Computed values

When an N atom (in C8H19HfN2O2; bonded to 2 C and Hf; one of 2 alike) of the adsorbed product of the step O-Hf(NEtMe)3* + AcOH → O-Hf(NEtMe)2(OAc)* + HNEtMe (earlier: Hf(NEtMe)4 binds at O-H and loses NEtMe as HNEtMe) on OH-terminated α-cristobalite SiO2(101) bearing 4.9 single Si–OH groups per square nanometer (adsorption density 0.61 nm⁻²) is calculated with r2SCAN+rVV10 (remark: the product may have lower forms), the shortest N–C bond is 1.45 Å, the maximum N–C bond length is 1.46 Å, the N–Hf bond length is 2.02 Å and the perpendicular height above the outermost heavy atom of the adsorbate-free substrate is 2.0 Å.